Calculated properties

amorphous ternary oxide containing indium and zinc in a mole ratio of 1 to 5, O atom (bonded to 1 In and 3 Zn; 3.87 Å from the defect) at interstitial H (charge -1; as H on metal; nearest metals Zn at 1.6 Å, Zn at 1.8 Å, Zn at 2.2 Å, Zn at 3.3 Å and Zn at 3.3 Å); LAK on r²SCAN geometries (remark: such values missed their lab check; a learned potential made the glass; usually not the lowest form at this charge; includes a lasting rearrangement of the glass); electric quadrupole coupling constant C_Q of the O-17 nucleus -1.80 MHz
amorphous ternary oxide containing indium and gallium in a mole ratio of 1 to 5, O atom (bonded to 3 Ga at 1.89 to 1.94 Å), defect-free, quenched sample 4; LAK on r²SCAN geometries (remark: such values missed their lab check; a learned potential made the glass); electric quadrupole coupling constant C_Q of the O-17 nucleus 4.62 MHz
amorphous ternary oxide containing indium and zinc in a mole ratio of 1 to 1, O atom (neighbours Zn at 1.99 Å (which has 4 O), Zn at 2.01 Å (3 O), In at 2.10 Å (4 O), Zn at 2.32 Å (4 O); 2.94 Å from the defect) at interstitial H (charge -1; as H on metal; nearest metals Zn at 1.6 Å, In at 2.0 Å, In at 2.7 Å, Zn at 2.7 Å and Zn at 2.8 Å); r²SCAN (remark: such values missed their lab check; a learned potential made the glass; usually not the lowest form at this charge; includes a lasting rearrangement of the glass); electric quadrupole coupling constant C_Q of the O-17 nucleus 3.83 MHz; electric field gradient asymmetry parameter 0.35
amorphous InGaZnO4, O atom (bonded to 1 In, 1 Ga and 1 Zn; 3.99 Å from the defect) at an O vacancy holding one H (charge -1; as H on metal; the missing O was bonded to 2 In, 1 Ga and 1 Zn; nearest metals In at 1.8 Å, Zn at 1.9 Å, Ga at 2.3 Å, In at 2.6 Å and Zn at 3.0 Å); HSE06 on r²SCAN geometries (remark: such values missed their lab check; a learned potential made the glass; it may ionize in a larger cell; metals trap two of the electrons, and in HSE06 such forms are almost never as stable as charge +1); electric quadrupole coupling constant C_Q of the O-17 nucleus 4.50 MHz
amorphous phase of In-Ga-Zn-O with 4:1:1 cation stoichiometry, O atom (bonded to 2 In and 2 Ga; 2.86 Å from the defect) at an O vacancy with one H 4.1 Å away (charge -1; as H on metal; the missing O was bonded to 3 In and 1 Ga; the metals nearest to the vacant site are In at 1.6 Å, In at 1.7 Å, In at 2.5 Å, In at 3.3 Å and In at 3.4 Å); LAK on r²SCAN geometries (remark: such values missed their lab check; a learned potential made the glass; it may ionize in a larger cell; metals trap two of the electrons, and in HSE06 such forms are almost never as stable as charge +1); electric quadrupole coupling constant C_Q of the O-17 nucleus 3.60 MHz
amorphous ternary oxide containing indium and zinc in a mole ratio of 1 to 3, O atom (bonded to 4 Zn; 3.27 Å from the defect) at an O vacancy (charge +2; the missing O was bonded to 2 In and 2 Zn; nearest metals Zn at 2.1 Å, Zn at 2.5 Å, In at 2.5 Å, Zn at 2.9 Å and In at 2.9 Å); LAK on r²SCAN geometries (remark: such values missed their lab check; a learned potential made the glass; includes a lasting rearrangement of the glass); electric quadrupole coupling constant C_Q of the O-17 nucleus 2.48 MHz
amorphous phase of In-Ga-Zn-O with 3:1:1 cation stoichiometry, O atom (bonded to 1 In, 1 Ga and 1 Zn; to 2 In, 1 Ga and 1 Zn without the defect; 3.05 Å from the defect) at an O vacancy (charge 0; the missing O was bonded to 2 In and 1 Ga; nearest metals In at 1.4 Å, Ga at 1.8 Å, In at 2.9 Å, In at 3.3 Å and Zn at 3.5 Å); r²SCAN (remark: such values missed their lab check; a learned potential made the glass; includes a lasting rearrangement of the glass); electric quadrupole coupling constant C_Q of the O-17 nucleus 5.72 MHz; electric field gradient asymmetry parameter 0.13
amorphous ternary oxide containing indium and zinc in a mole ratio of 1 to 2, O atom (bonded to 1 In and 2 Zn; 3.70 Å from the defect) at interstitial H (charge -1; as a hydroxyl; nearest metals Zn at 2.5 Å, Zn at 2.5 Å, In at 2.7 Å, In at 2.9 Å and Zn at 3.0 Å); LAK on r²SCAN geometries (remark: such values missed their lab check; a learned potential made the glass; it may ionize in a larger cell; metals trap two of the electrons, and in HSE06 such forms are almost never as stable as charge +1; includes a lasting rearrangement of the glass); electric quadrupole coupling constant C_Q of the O-17 nucleus 4.99 MHz
amorphous Ga-Zn oxide (Ga:Zn = 2:1), O atom (bonded to 3 Ga; 2.93 Å from the defect) at an O vacancy holding two H (charge +2; as one H on metal and a hydroxyl; the missing O was bonded to 2 Ga and 1 Zn; nearest metals Ga at 1.8 Å, Ga at 1.9 Å, Zn at 3.2 Å, Ga at 3.4 Å and Ga at 3.5 Å); r²SCAN (remark: such values missed their lab check; a learned potential made the glass); electric quadrupole coupling constant C_Q of the O-17 nucleus 5.03 MHz; electric field gradient asymmetry parameter 0.09
amorphous phase of In-Ga-Zn-O with 1:1:4 cation stoichiometry, O atom (bonded to 1 In and 3 Zn; 2.68 Å from the defect) at an O vacancy with one H 3.6 Å away (charge -1; as H on metal; the missing O was bonded to 2 In and 2 Zn; the metals nearest to the vacant site are In at 1.8 Å, In at 2.1 Å, Zn at 2.3 Å, Zn at 2.4 Å and In at 3.5 Å); HSE06 on r²SCAN geometries (remark: such values missed their lab check; a learned potential made the glass; it may ionize in a larger cell; metals trap two of the electrons, and in HSE06 such forms are almost never as stable as charge +1); electric quadrupole coupling constant C_Q of the O-17 nucleus 1.68 MHz
amorphous In-Ga-Zn oxide (In:Ga:Zn = 10:1:1), O atom (bonded to 2 In and 1 Ga at 1.87 to 2.51 Å), defect-free, quenched sample 6; r²SCAN with semicore states (remark: such values missed their lab check; a learned potential made the glass); electric quadrupole coupling constant C_Q of the O-17 nucleus 4.17 MHz
amorphous phase of In-Ga-Zn-O with 1:4:1 cation stoichiometry, O atom (bonded to 1 In and 2 Ga; 3.98 Å from the defect) at interstitial H (charge -1; as H on metal; nearest metals Ga at 1.8 Å, In at 1.9 Å, Ga at 2.2 Å, Ga at 3.2 Å and Ga at 3.3 Å); r²SCAN (remark: such values missed their lab check; a learned potential made the glass; usually not the lowest form at this charge; includes a lasting rearrangement of the glass); electric quadrupole coupling constant C_Q of the O-17 nucleus 5.35 MHz; electric field gradient asymmetry parameter 0.59
amorphous phase of In-Ga-Zn-O with 3:2:1 cation stoichiometry, O atom (bonded to 3 In and 1 Zn; to 2 In and 1 Zn without the defect; 2.62 Å from the defect) at an O vacancy with one H 2.9 Å away (charge -1; as H on metal; the missing O was bonded to 1 In, 1 Ga and 2 Zn; the metals nearest to the vacant site are Ga at 1.7 Å, In at 1.9 Å, Zn at 2.2 Å, Zn at 2.3 Å and In at 3.6 Å); HSE06 on r²SCAN geometries (remark: such values missed their lab check; a learned potential made the glass; it may ionize in a larger cell; metals trap two of the electrons, and in HSE06 such forms are almost never as stable as charge +1; the sign means little, as η is near 1); electric quadrupole coupling constant C_Q of the O-17 nucleus -1.89 MHz
amorphous ternary oxide containing indium and gallium in a mole ratio of 1 to 2, O atom (bonded to 2 In and 1 Ga; 3.24 Å from the defect) at an O vacancy (charge +2; the missing O was bonded to 1 In and 3 Ga; nearest metals Ga at 1.8 Å, Ga at 2.3 Å, In at 2.8 Å, Ga at 3.2 Å and Ga at 3.5 Å); LAK on r²SCAN geometries (remark: such values missed their lab check; a learned potential made the glass); electric quadrupole coupling constant C_Q of the O-17 nucleus 5.79 MHz
amorphous phase of In-Ga-Zn-O with 3:1:2 cation stoichiometry, O atom (bonded to 1 In, 1 Ga and 2 Zn; 3.93 Å from the defect) at interstitial H (charge -1; as a hydroxyl; nearest metals Ga at 2.4 Å, Ga at 2.5 Å, In at 2.6 Å, In at 2.7 Å and Zn at 3.2 Å); HSE06 on r²SCAN geometries (remark: such values missed their lab check; a learned potential made the glass; it may ionize in a larger cell; metals trap two of the electrons, and in HSE06 such forms are almost never as stable as charge +1); electric quadrupole coupling constant C_Q of the O-17 nucleus -4.69 MHz
amorphous In-Ga-Zn oxide (In:Ga:Zn = 2:1:3), O atom (bonded to 3 In and 1 Ga; 3.42 Å from the defect) at an O vacancy (charge +2; the missing O was bonded to 2 In and 1 Zn; nearest metals Zn at 2.4 Å, Zn at 2.6 Å, In at 2.7 Å, In at 3.0 Å and In at 3.1 Å); LAK on r²SCAN geometries (remark: such values missed their lab check; a learned potential made the glass); electric quadrupole coupling constant C_Q of the O-17 nucleus -3.48 MHz
amorphous ternary oxide containing indium and zinc in a mole ratio of 5 to 1, O atom (bonded to 3 In and 1 Zn; to 5 In without the defect; 2.31 Å from the defect) at an O vacancy (charge +2; the missing O was bonded to 3 In and 1 Zn; nearest metals Zn at 1.3 Å, In at 2.3 Å, In at 2.4 Å, In at 2.9 Å and Zn at 3.2 Å); r²SCAN (remark: such values missed their lab check; a learned potential made the glass; includes a lasting rearrangement of the glass); electric quadrupole coupling constant C_Q of the O-17 nucleus 3.55 MHz; electric field gradient asymmetry parameter 0.40
amorphous In-Ga-Zn oxide (In:Ga:Zn = 2:3:1), O atom (bonded to 3 Ga; 3.17 Å from the defect) at interstitial H (charge +1; as a hydroxyl; nearest metals Ga at 2.6 Å, Ga at 2.6 Å, In at 2.7 Å, Zn at 2.8 Å and Ga at 2.8 Å); HSE06 on r²SCAN geometries (remark: such values missed their lab check; a learned potential made the glass; includes a lasting rearrangement of the glass); electric quadrupole coupling constant C_Q of the O-17 nucleus 5.72 MHz
amorphous In-Ga-Zn oxide (In:Ga:Zn = 1:3:2), O atom (bonded to 1 In and 2 Ga at 1.87 to 2.09 Å), defect-free, quenched sample 8; r²SCAN with semicore states (remark: such values missed their lab check; a learned potential made the glass); electric quadrupole coupling constant C_Q of the O-17 nucleus 5.79 MHz
amorphous phase of In-Ga-Zn-O with 2:1:2 cation stoichiometry, O atom (bonded to 1 In, 1 Ga and 2 Zn; 3.04 Å from the defect) at an O vacancy holding one H (charge +1; as H on metal; the missing O was bonded to 2 In and 1 Ga; nearest metals In at 2.0 Å, Ga at 2.0 Å, In at 2.1 Å, Ga at 3.2 Å and Zn at 3.6 Å); LAK on r²SCAN geometries (remark: such values missed their lab check; a learned potential made the glass; includes a lasting rearrangement of the glass; the sign means little, as η is near 1); electric quadrupole coupling constant C_Q of the O-17 nucleus 2.07 MHz
amorphous ternary oxide containing indium and gallium in a mole ratio of 1 to 1, O atom (bonded to 1 In and 2 Ga at 1.84 to 2.18 Å), defect-free, quenched sample 5; r²SCAN with semicore states (remark: such values missed their lab check; a learned potential made the glass); electric quadrupole coupling constant C_Q of the O-17 nucleus 5.16 MHz
amorphous ternary oxide containing gallium and zinc in a mole ratio of 1 to 2, O atom (bonded to 1 Ga and 3 Zn; to 4 Zn without the defect; 3.80 Å from the defect) at interstitial H (charge -1; as a hydroxyl; nearest metals Ga at 2.4 Å, Ga at 2.6 Å, Zn at 2.6 Å, Zn at 2.8 Å and Zn at 3.0 Å); LAK on r²SCAN geometries (remark: such values missed their lab check; a learned potential made the glass; metals trap two of the electrons, and in HSE06 such forms are almost never as stable as charge +1); electric quadrupole coupling constant C_Q of the O-17 nucleus -1.75 MHz
amorphous Ga-Zn oxide (Ga:Zn = 1:1), O atom (bonded to 2 Ga and 1 Zn at 1.82 to 1.93 Å), defect-free, quenched sample 4; r²SCAN with semicore states (remark: such values missed their lab check; a learned potential made the glass); electric quadrupole coupling constant C_Q of the O-17 nucleus 5.67 MHz
amorphous ternary oxide containing indium and zinc in a mole ratio of 2 to 1, O atom (bonded to 4 In; 3.84 Å from the defect) at interstitial H (charge -1; as a hydroxyl; nearest metals In at 2.4 Å, In at 2.7 Å, In at 2.7 Å, In at 3.3 Å and In at 3.4 Å); HSE06 on r²SCAN geometries (remark: such values missed their lab check; a learned potential made the glass; it may ionize in a larger cell; metals trap two of the electrons, and in HSE06 such forms are almost never as stable as charge +1); electric quadrupole coupling constant C_Q of the O-17 nucleus -0.53 MHz